Simulation summary

| Compound | Symmetry | Case | Theory | P off-site displacement [Å] |
|---|---|---|---|---|
| hexagonal Ru | P6$_{3}$/mmc | C_i–P_Ru defect pair, pair at 1.71 Å in a cell of 96 lattice sites, no bridging host atoms, 3 Ru in the first shell of C | r2SCAN | 0.62 |